Simulation summary

compound  case  functional  remark  Q_Bader of N (ground state) [e]  Bader charge on core-ionised N, counting the hole's positive charge [e]  range of initial-state N 1s core-level shifts among like atoms (max − min) [eV]
amorphous Si₃N₄ bearing 4.3 NH₂ groups and 4.3 NH groups per square nanometer  surface N atom (bonded to 3 Si; 3.0 Å below the surface's top heavy atom; one of 11 alike)  r2SCAN on r2SCAN+rVV10 geometries  one small patch, and a learned potential made the glass; the surface is metastable, as it has a lower form  -2.29  -1.71  0.90